Formula	Symmetry	Case	Functional	Remark	Result
In-Ga-Zn oxide (amorphous, 3:2:1 metal atomic ratio)	-	O atom (bonded to 1 In, 1 Ga and 1 Zn; 3.77 Å from the defect) at an O vacancy holding one H (charge +1; as H on metal; the missing O was bonded to 2 In and 1 Zn; nearest metals In at 1.9 Å, Zn at 2.3 Å, In at 2.6 Å, Ga at 2.9 Å and Ga at 3.3 Å)	HSE06 on r²SCAN geometries	such values missed their lab check; a learned potential made the glass; includes a lasting rearrangement of the glass	nuclear quadrupole coupling constant C_Q of ¹⁷O -3.85 MHz
amorphous In-Ga-Zn oxide (In:Ga:Zn = 3:1:1)	-	In atom (bonded to 4 O; to 5 O without the defect; 2.71 Å from the defect) at an O vacancy (charge 0; the missing O was bonded to 3 In and 1 Ga; nearest metals Ga at 1.6 Å, In at 1.8 Å, In at 2.4 Å, In at 2.7 Å and In at 3.4 Å)	r²SCAN	such values missed their lab check, which had only other elements; a learned potential made the glass	indium-115 quadrupolar coupling C_Q 258 MHz; quadrupole asymmetry parameter η 0.13
0.25 ML O(fcc)/Ir(111)-(2×2)	-	C atom (in CO; bonded to O, and to O and Ir of the surface) of reacted dicobalt hexacarbonyl tert-butylacetylene (split into C10H10Co2O4 (on Ir), CO (on Ir and O) and CO2 (with O from the slab, with no bond to the surface)), θ = 0.98 nm⁻²	r²SCAN ΔSCF on r²SCAN+rVV10 geometries	its lab check passed, but had no case like this; other products may be lower	C 1s BE (vs. E<sub>F</sub>, one-point calibration to experiment) 286.20 eV
nickel monoaluminide (NiAl)	Pm-3m	V<sub>Al</sub> defect	PBEsol + defect scattering theory	not checked against measurements	specific residual resistivity (dilute limit) 4.91 μΩ cm per at.%
Sr–Pt pair (neutral atoms, isolated)	-	b = 0 trajectory on the lowest electronic state found, as a function of relative translational energy	scalar-relativistic LDA	not checked against measurements; lacks spin-orbit coupling, which matters here	closest-approach distance at 1 eV 1.770 Å; closest-approach distance at 3 eV 1.716 Å; closest-approach distance at 10 eV 1.592 Å; closest-approach distance at 30 eV 1.414 Å; closest-approach distance at 100 eV 1.175 Å
CH2C(C)CHC adsorbed on Ru(0001) precovered with 9.8 O per nm²	-	1.02 nm² cell	RPBE//rev-vdW-DF2	the same calculation in rev-vdW-DF2 missed its lab check on clean surfaces; the layer rearranges into a higher form than its reference, and a lower one may exist	ΔE<sub>form</sub> (ref. CH<sub>4</sub>(g) and H<sub>2</sub>(g)) 8.35 eV; weakening of adsorption relative to the clean surface (positive if weaker) 2.24 eV
the gas-phase ligand exchange Rh(C2H4)2Cp + AlCl3 → Rh(C2H4)2Cl + AlCpCl2	-	-	PBE0-D3(BJ)//ωB97X-D3(BJ)	not checked against measurements; a lower saddle may exist	singlet TS enthalpy at 298 K with respect to the isolated reactants (step 1 of 2) -5.0 kJ mol⁻¹
TiC	Fm-3m	cleavage on the (110) plane, with a stepped cut in a cell of 4.33 × 6.12 Å	r²SCAN	not checked against measurements	Griffith work of fracture after relaxation (both fracture surfaces together, lowest-energy structure identified by r2SCAN) 5.67 J m⁻²
amorphous Si<sub>3</sub>N<sub>4</sub>, surface groups: 4.3 NH<sub>2</sub>/nm² + 4.3 NH/nm²	-	reaction C2H2N3* + H2 → triazole + H* at a full inhibitor layer of 1,2,4-triazole (bound by triazole + NH2* → C2H2N3* + NH3; 3.4 per nm²), supercell area 1.16 nm², p<sub>gas</sub> = 10 Pa	transition-state theory on HSE06-D3(BJ)//r²SCAN+rVV10	r2SCAN+rVV10 missed its lab check on layers' densities and losses; its edge-sharing tetrahedra may be unusually reactive; one patch of a glass that a learned potential made; the slab has a lower form	Arrhenius activation energy at 250 °C, relative to the adsorbed state 3.10 eV; log10 of the rate constant from the adsorbed state in s⁻¹ at 250 °C -16.8; log10 of the reactive uptake coefficient at 250 °C -30.1
adsorbed SiCl<sub>4</sub> on bare Au(111)	-	associative (non-dissociative) adsorption at 0.86 nm⁻²	vdW-DF2	the same calculation in r2SCAN+rVV10 missed its lab check; the real surface's reconstruction is left out	ΔE<sub>ads</sub> (negative means binding) -0.39 eV
ligand-exchange equilibrium [Cd(H<sub>2</sub>O)<sub>7</sub>]²⁺ + C<sub>3</sub>H<sub>4</sub>N<sub>2</sub> ⇌ [Cd(C<sub>3</sub>H<sub>4</sub>N<sub>2</sub>)(H<sub>2</sub>O)<sub>5</sub>]²⁺ + 2 H<sub>2</sub>O in water	-	ligand, in any protonation state: imidazole	r²SCAN-D4/SMD//B3LYP-D4 with no outer waters	the same calculation in ωB97M-V/SMD missed its lab check; the method's mean absolute error on like measurements is 8.8 log units	log K for binding at 25 °C 4.0
an isolated pair of neutral Li and Ba atoms	-	lowest electronic state found, classical scattering by the repulsive part of the potential, by centre-of-mass energy	scalar-relativistic MP2	not checked against measurements	diffusion cross section at 100 eV 2.55 Å²
Cl–Mo pair (neutral atoms, isolated)	-	lowest-energy electronic solution found, vs. two non-interacting atoms	scalar-relativistic MP2	not checked against measurements	pair potential V(r) at r = 0.3 Å 5113.1 eV; pair potential V(r) at r = 0.35 Å 3567.8 eV; pair potential V(r) at r = 0.4 Å 2514.6 eV; pair potential V(r) at r = 0.45 Å 1788.5 eV; pair potential V(r) at r = 0.5 Å 1309.6 eV; pair potential V(r) at r = 0.6 Å 757.8 eV
single N-for-O substitution in a low-density model of amorphous InGaZnO<sub>4</sub> at 4.75 g/cm³	-	O site originally coordinated by two Ga (1.83, 1.85 Å) and one Zn (1.90 Å), Fermi level at the CBM, referenced to ½N<sub>2</sub> and ½O<sub>2</sub>	HSE06	a learned potential made the glass; not checked against measurements, and a related check on crystals missed; a single hole may be bound too weakly; one site in one model	E^f (q = 0) 4.71 eV
a-HfO<sub>2</sub> slab with 6.7 surface OH per nm²	-	tricarbonyl(trimethylenemethane)ruthenium adsorbed on a full inhibitor layer of aniline (bound by aniline + OH* → C6H6N* + H2O; 4.2 per nm²), less one molecule per cell,, surface cell area 1.19 nm²	ωB97M-V//r²SCAN+rVV10	not checked against measurements; one patch of a glass that a learned potential made	adsorption energy for molecular (undissociated) adsorption, negative if favorable -0.69 eV
clean RuAl(110) surface	-	surface Ru atom (bonded to 6 Al and 4 Ru, and to Br of the adsorbate; 0.1 Å above the adsorbate-free surface's top heavy atom) beside intact adsorbed HBr, θ = 1.00 nm⁻²	PBEsol ΔSCF on r²SCAN+rVV10 geometries	its lab check passed, but had no case like this; its calibration, in a metal, may not carry over; at best metastable, as a reacted form is lower	Ru 3d5/2 BE (vs. E<sub>F</sub>, one-point calibration to experiment) 278.76 eV
zirconium (Zr)	P6<sub>3</sub>/mmc	1/3[1-100](0001) slip, normal strain of +3% across the plane (positive = tensile), σ<sub>⊥</sub> held at the resulting value and its work included	PBEsol on r²SCAN geometries	not checked against measurements	unstable SFE with out-of-plane relaxation only 244 mJ/m²; generalized stacking fault energy (GSFE) at the end of the slip path, relaxed only normal to the fault plane 205 mJ/m²
an N vacancy near the interface of Si3N4 on the polar faces of GaN	-	6.0 Å into the GaN from interface 2, the N face, (000-1), of GaN against Si3N4, total charge +2, reaction: H in the N vacancy → the vacancy + H on a nearby anion	HISS	one path at one site in one model; the products have a lower arrangement; not checked against measurements	E<sub>a</sub>,rev 1.04 eV; energy of reaction (final minus initial state) 1.53 eV
amorphous indium zinc oxide (1:3 In:Zn) with one O replaced by F	-	O site with initial bond lengths O–Zn 1.96, 1.96, 1.99 Å and O–In 2.18 Å, Fermi level at the CBM, chemical potentials from ½F<sub>2</sub> and ½O<sub>2</sub>	DD-PBE0	a learned potential made the glass; not checked against measurements; one site in one model; may include the glass's own relaxation	E^f (q = +1) -0.92 eV; E^f (q = -1) 1.60 eV
C-type yttrium(III) oxide	-	B<sub>i</sub> defect	r²SCAN	this charge state isn't settled	d<sub>min</sub>(B–O), q = +3 1.38 Å; d<sub>min</sub>(B–O), q = +2 1.37 Å; d<sub>min</sub>(B–O), q = +1 1.41 Å
a-Al<sub>2</sub>O<sub>3</sub> slab with 7.2 surface OH per nm²	-	reaction O-H* + Mo(NMe2)4 → O-Mo(NMe2)3* + HNMe2 (Mo(NMe2)4 = tetrakis(dimethylamido)molybdenum) at a full inhibitor layer of acetylacetone (enol) (bound by Hacac + OH* → C5H7O2* + H2O; 3.6 per nm²), surface cell area 1.11 nm²	r²SCAN+rVV10	not checked against measurements; a surface atom is drawn up, over an unknown barrier; one patch of a glass that a learned potential made; the slab has a lower form	E(adsorbed products) − E(separated reactants) 1.24 eV; reaction energy to the fully separated products, referenced to the separated reactants 0.37 eV
SrPd<sub>2</sub>Bi<sub>2</sub>	P2<sub>1</sub>/m	after r2SCAN structural relaxation, unit cell with b < a < c	r²SCAN + spin-orbit coupling + Boltzmann transport with a constant mean free path	not checked against measurements; without dispersion, so weakly bound layers or chains may lie too far apart	relative resistivity change in a transverse magnetic field (orbital effect, averaged over three axes, B times mean free path of 100 T nm) 2.2 %; relative resistivity change in a transverse magnetic field (orbital effect, averaged over three axes, B times mean free path of 1000 T nm) 49 %; three-axis-averaged longitudinal orbital magnetoresistance at Bλ = 100 T·nm 1.1 %; three-axis-averaged longitudinal orbital magnetoresistance at Bλ = 1000 T·nm 15 %
gas-phase reaction AlH2(EtCp) → AlH + EtCpH	-	EtCpH: 1-ethylcyclopentadiene	ωB97M(2)//PBE0-D3(BJ)	the same calculation in ωB97M-V missed its lab check on main-group barriers; a bond opens before this saddle, over an unknown barrier	enthalpy barrier at 298 K for one step 206.3 kJ mol⁻¹
gas-phase dissociative electron attachment e⁻ + GeHMeCl → GeHMe⁻ + Cl	-	-	CCSD(T)//ωB97X-D3(BJ)	not checked against measurements	0 K thermochemical threshold energy 2.28 eV